Computed values

Calculations on Zn15Ru2La2 (R-3m) with r2SCAN yield a La 5d orbital occupancy per atom of 3.1, a La 5d-band center vs. EF (occupied states) of -2.05 eV, a La 4f orbital occupancy per atom of 0.2, a La 4f-band center vs. EF (occupied states) of -1.48 eV, a Ru 4d orbital occupancy per atom of 7.8 and a Ru 4d-band center vs. EF (occupied states) of -2.01 eV.

With r2SCAN, we obtain for CuMgLaGe2 (I-4m2) a bare intraband plasma frequency ħω_p of 3.31 eV, a minimum unscreened plasma energy over polarizations of 2.99 eV, a lowest plasmon energy ħω_pl of 14.02 eV, a solar energy absorption of an opaque layer of 49 %, a visible transmittance T_vis at a film thickness of 10 nm of 21 % and a width of the energy range where the principal components of Re ε differ in sign of 0.00 eV.

Calculations on Rb2SiCl5F (I4mm) with r2SCAN+rVV10 shifted to the HSE06 gap yield a direct-transition absorption onset at α = 1 × 10⁴ cm⁻¹ of 5.69 eV, a theoretical absorption onset relative to the band gap of 0.69 eV, a direct-transition absorption onset at α = 10 × 10⁴ cm⁻¹ of 7.13 eV, a direct-transition absorption coefficient α(589 nm) of 0.00 per μm and a maximum theoretical PV efficiency for a 0.5-micrometer-thick absorber (direct absorption only) of 0.0 %.

Calculations on KTcS2O8 (R-3) with r2SCAN yield a nearest-neighbour S–O distance of 1.45 Å, a nearest-neighbour Tc–O distance of 2.07 Å and a nearest-neighbour K–O distance of 2.88 Å.

Calculations on Co4ZrHfB4 (P4/mmm) with r2SCAN yield a B 2p orbital occupancy per atom of 2.7 and a B 2p-band center vs. EF (occupied states) of -3.90 eV.

Calculations on GaZnAg2Mg (P3m1) with r2SCAN yield a real part of the dielectric constant at a wavelength of 633 nm of -0.63 and an ε2 at 633 nm of 27.

Calculations on minyulite (KAl2(PO4)2(OH)·4H2O) with r2SCAN+rVV10 shifted to the HSE06 gap yield a refractive index n along [100] at λ = 589 nm of 1.56, a refractive index n along [010] at λ = 589 nm of 1.56 and a refractive index along the c axis at 589 nm of 1.55. Experiment gives KAl2(PO4)2(OH)·4H2O (Pba2) a refractive index of 1.538 (minyulite, at 589 nm, greatest principal value).

Calculations on Ca2ZnAl (P4/mmm) with r2SCAN yield a formation energy of -0.22 eV/atom.

Calculations on KSi2N3 (Cmc2_1) with r2SCAN yield a K/G of 1.49, a longitudinal speed of sound of 10.6 km s⁻¹, a transverse elastic wave velocity vt of 6.27 km s⁻¹, an average speed of sound of 6.95 km s⁻¹, a Debye characteristic temperature of 925 K and a lower limit of lattice thermal conductivity of 2.6 W/(m K).

Calculations on ZnRuNiTa (F-43m) with r2SCAN yield a real part of the dielectric constant at a wavelength of 633 nm of 11 and an ε2 at 633 nm of 26.

Calculations on Zn2Au2MgBa (P-3m1) with r2SCAN yield a G-modulus of 23.2 GPa, a Young's modulus of elasticity of 61.7 GPa, a Poisson's ratio of 0.33, a mass per unit volume of 8.43 g/cm³, a bulk modulus of 60.3 GPa and a universal anisotropic index of 0.73.

With r2SCAN, we obtain for Hf2CTe (R3m) an average QTAIM atomic volume of Hf of 13.6 Å^3, an average QTAIM atomic volume of C of 15.2 Å^3 and an average QTAIM atomic volume of Te of 27.8 Å^3.

With r2SCAN, we obtain for Pd6Ca2BAs (Pmmn) a magnitude of CQ(B) of 0.275 MHz, a position of the highest-frequency peak in the boron NQR spectrum of 0.138 MHz, a Vzz at the As nucleus of -7.38 ×10²¹ V/m², a η of the EFG at As of 0.37, a magnitude of CQ(As) of 55.5 MHz and a position of the highest-frequency peak in the arsenic NQR spectrum of 28.4 MHz.

Calculations on Bi2Pd7MnAs2 (I4/mmm) with r2SCAN yield a volume per atom of 19.5 Å^3/atom.

With r2SCAN+rVV10, we obtain for SnAu2BaTe4 (I222) an average QTAIM atomic volume of Ba of 30.1 Å^3, an average QTAIM atomic volume of Au of 28.6 Å^3, an average QTAIM atomic volume of Sn of 24.1 Å^3 and an average QTAIM atomic volume of Te of 40.0 Å^3.

Calculations on InCu2Tm2 (P4/mbm) with r2SCAN yield an intensity reflection coefficient at 450 nm of 47 %, an intensity reflection coefficient at 550 nm of 51 %, an intensity reflection coefficient at 633 nm of 59 % and an intensity reflection coefficient at 650 nm of 60 %.

Calculations on Ir2Y5Ge (I4/mcm) with r2SCAN yield a volume per atom of 24.2 Å^3/atom.

Calculations on Bi4V2O11 (P1) with r2SCAN yield a me* of 5.40 m₀.

Calculations on Ru5TaTi4 (P4/mmm) with r2SCAN (remark: metallic, and in good metals electrons carry most of the heat) yield a K/G of 2.05, a longitudinal speed of sound of 6.28 km s⁻¹, a transverse elastic wave velocity vt of 3.41 km s⁻¹, an average speed of sound of 3.81 km s⁻¹, a Debye characteristic temperature of 463 K and a lower limit of lattice thermal conductivity of 1.2 W/(m K).

Calculations on Ru4NdB4 (I4_1/acd) with r2SCAN yield an average Nd Bader charge of 1.63 e, an average Ru Bader charge of -0.15 e and an average B Bader charge of -0.25 e.

Calculations on Zn2PbCs2S4 (C2/m) with r2SCAN+rVV10 yield a me* of 0.51 m₀.

Calculations on CuCrTiS4 (Pnma) with r2SCAN yield a hole effective mass along [100] of 0.47 m₀, a hole effective mass along the b axis of 0.58 m₀ and an effective mass of holes in the c direction of 0.80 m₀.

Calculations on SnPd4Mn3 (I4/mmm) with r2SCAN yield a μ_Sn of -0.04 μ_B.

With r2SCAN, we obtain for Mo3Zn2N (P4132) a N_4d(EF) of Mo in states/(eV·Mo atom) of 0.93, a N_3d(EF) of Zn in states/(eV·Zn atom) of 0.022 and a N_2p(EF) of N in states/(eV·N atom) of 0.075.

With r2SCAN+rVV10, we obtain for InPbLiCl6 (P-31c) a position of the highest-frequency peak in the indium NQR spectrum of 1.15 MHz, a Vzz at the Cl nucleus of 11.4 ×10²¹ V/m², a η of the EFG at Cl of 0.63, a magnitude of CQ(Cl) of 22.6 MHz and a position of the highest-frequency peak in the chlorine NQR spectrum of 12.0 MHz.

Calculations on W2VTa (F-43m) with r2SCAN yield a formation energy of -0.07 eV/atom.

With r2SCAN, we obtain for Ga3Y4 (R-3) a N_4d(EF) of Y in states/(eV·Y atom) of 0.79, a N_4s(EF) of Ga in states/(eV·Ga atom) of 0.025 and a N_4p(EF) of Ga in states/(eV·Ga atom) of 0.37.

With r2SCAN, we obtain for In2IrBa3 (C2/c) a Vzz at the In nucleus of -18.8 ×10²¹ V/m², a η of the EFG at In of 0.23, a magnitude of CQ(In) of 351 MHz and a position of the highest-frequency peak in the indium NQR spectrum of 58.2 MHz.

With r2SCAN+rVV10, we obtain for LaSc5Sb6 (C2/m) a La 5d orbital occupancy per atom of 2.2, a La 4f orbital occupancy per atom of 0.2, a La 4f-band center vs. EF (occupied states) of -1.58 eV, a Sc 3d orbital occupancy per atom of 1.8, a Sc 3d-band center vs. EF (occupied states) of -2.04 eV and a Sb 5s orbital occupancy per atom of 1.6.

Calculations on Tl3Pb4 (I4/mmm) with r2SCAN yield a CIELAB lightness of 88, an a* of -1, a colour coordinate b* of -1 and a CIELAB chroma C* of 1.

Calculations on ErPbNaCl6 (P-31c) with r2SCAN+rVV10 yield a volume per atom of 27.8 Å^3/atom.

With r2SCAN, we obtain for Al3ZnAg12 (P4/mmm) a N_4d(EF) of Ag in states/(eV·Ag atom) of 0.050, a N_3d(EF) of Zn in states/(eV·Zn atom) of 0.004 and a N_3p(EF) of Al in states/(eV·Al atom) of 0.59.